Simulation summary

Formula & System & Functional & Remark & Q$_{Bader}$ of Mo (ground state) [e] & Bader charge on core-ionised Mo, counting the hole's positive charge [e] \\
\hline
bare Mo(110) & surface Mo atom (bonded to 10 Mo, and to C and Al of the adsorbate; 0.1 Å above the adsorbate-free surface's top heavy atom) beside reacted AlMe2Cl (split into C2H6Al (on Mo) and Cl (on Mo)), coverage 0.89 per nm² & r²SCAN on r²SCAN+rVV10 geometries & other products may be lower & 0.07 & -0.39 \\